* PrPt5 (20-21) (space group P6/mmm): DFT-r2SCAN vacuum work function 4.39 eV
* ordered ZnTe0.5Se0.5 (110) (space group I-42d): r2SCAN+rVV10 ionization potential (IP) 5.67 eV
* CrB-type GeY (010): DFT-r2SCAN H2 adsorption energy ΔE_ads in the molecular state from r2SCAN -0.16 eV
* InSeTe2 (space group P2_1/m): r2SCAN+rVV10 bulk elastic modulus 36 GPa
* Cu3Sr2 (space group Cmcm): DFT-r2SCAN rigidity modulus 18 GPa, elastic modulus 46 GPa
* jervisite (NaO6ScSi2), (11-1) face: DFT-r2SCAN E_surf 1.01 J/m2
* NpSn3 (space group Pm-3m): DFT-r2SCAN highest magnetic moment on any atom 3.84 μ_B, saturation magnetisation μ_0M_s 0.00 T, abs((N_↑ − N_↓)/(N_↑ + N_↓)) at EF 0.00 %, ferromagnetic stabilization energy relative to the lowest competing magnetic order -125 meV per magnetic atom [experimental value: ordered moment 0.28 μB (for Np)]
* AlCo2Zr (space group Fm-3m): r2SCAN+rVV10 formation energy from the elements -0.51 eV/atom
* CaNiSi (space group P2_1/c): DFT-r2SCAN mass density 3.79 g/cc, formation energy with respect to competing phases -5 meV atom⁻¹, cohesive energy per atom 4.40 eV/atom, total density of states (TDOS) at EF 0.29 per eV per atom
* BiSc7Al24N32 (space group Cm), no spin: r2SCANh average volume per atom 11.5 Å³ per atom
* CuSiZr (112) (space group Pnma): DFT-r2SCAN vacuum work function 4.19 eV
* defect chalcopyrite HgIn2Te4: G0W0 with the Wannier-Mott model (from r2SCAN) (remark: with the binding by the Wannier-Mott model) theoretical optical band gap (G0W0-BSE) 1.42 eV, lowest direct exciton energy (G0W0+BSE) 1.42 eV [experimental value: band gap 0.86 eV (defect chalcopyrite, 298 K, structure assignment uncertain)]